Na2Cd3Te4 (P-43m), at 1 GPa by PBEsol (remark: doubtful) -> ε(0) 10.4
CsTe2O6 (Fd-3m) by PBEsol+D3(BJ) -> density of electronic states g(E) within roughly 0.4 eV on either side of the Fermi level 0.072 states/eV per atom
Zn2CdHgTe4 (Cm) by PBE -> hole effective mass (harmonic mean over directions) 0.111 m₀
Co4AgCu3 (I4/mmm), +1.6% uniaxial strain along [001] by revPBE -> calculated band gap 0.00 eV
MoTe2 (molybdenum(IV) telluride), 2D sheet, -1.6% biaxial strain in its plane by MACE-MPA-0 (machine-learned potential) -> strain energy per atom 5.580 meV per atom, mean normal membrane stress (tension positive) -1.581 N/m
Ca2Mg2OF6 (Pmmn), +1% biaxial strain in the (001) plane by PBEsol (remark: doubtful) -> hole effective mass (harmonic mean over directions) 8.359 m₀
CuSbSe2O8 (Pm) by PBEsol -> volume per atom 14.4 Å3/atom
Ge5SnN8 (F-43m) by PBE -> E_form 0.13 eV atom⁻¹
Li2ClF (P4/mmm) by PBE0@PBE -> calculated minimum vertical band gap 8.679 eV
zincblende gallium(III) antimonide, at 2 GPa by PET-OMAD-S (machine-learned potential) -> enthalpy with the R-3m phase taken as zero -197.1 meV per atom
Ti2PtS2Se4 (P3m1) by rev-vdW-DF2 -> volume per atom 20.6 Å3/atom
ZnFeC2O6 (R-3) by PBE -> E_form -1.30 eV atom⁻¹
NiAs-type scandium monotelluride, +2% biaxial strain in the (0001) plane by PBEsol -> volume per atom 25.0 Å3/atom
IrCoSi2 (Pmn21) by SevenNet-0 (machine-learned potential) -> G_VRH 51.45 GPa, Young's modulus E in the Hill approximation 140.4 GPa, Poisson's ratio (Voigt–Reuss–Hill average) 0.364, longitudinal wave speed cL in a polycrystal 4.980 km/s, transverse wave speed cT in a polycrystalline solid 2.301 km/s, elastic Debye temperature θD 327.1 K
ordered Si1.5Sn0.5C (P3m1), -2.4% biaxial strain in the (0001) plane by PBE -> strain perpendicular to the (0001) plane 1.073 %
Ga5AlAs6 (P-4m2), at 6 GPa by AM05 -> average electron effective mass 0.07 m₀